Calculated properties

[r2SCAN meta-GGA] Mn2N (space group #58): lattice parameter along the a axis = 4.382 angstrom, cell parameter along the b axis = 4.923 angstrom, c = 2.786 angstrom, theoretical density = 6.845 g/cc, average nearest-neighbor distance = 1.956 angstrom, minimum first-shell distance around N = 1.956 angstrom [experiment: Mn2N (phase not stated): density = 6.51 g/cm³ (X-ray)]
[r2SCAN meta-GGA] Sc3ZnO (space group #63): lattice parameter along the a axis = 3.327 angstrom, cell parameter along the b axis = 11.44 angstrom, c = 8.725 angstrom, theoretical density = 4.324 g/cc, average nearest-neighbor distance = 2.357 angstrom
[r2SCAN meta-GGA] Ba2Ru3O8 (space group #12), -1.2% biaxial strain in the (001) plane: lattice parameter along the a axis = 11.71 angstrom, cell parameter along the b axis = 6.275 angstrom, c = 5.512 angstrom, theoretical density = 6.163 g/cc, average nearest-neighbor distance = 2.063 angstrom, minimum first-shell distance around O = 1.948 angstrom
[r²SCAN+rVV10] HfPd2Se6 (space group #12), +1% biaxial strain in the (010) plane: lattice parameter along the a axis = 12.35 angstrom, cell parameter along the b axis = 3.697 angstrom, c = 10.44 angstrom, theoretical density = 6.769 g/cc, average nearest-neighbor distance = 2.533 angstrom, minimum first-shell distance around Pd = 2.483 angstrom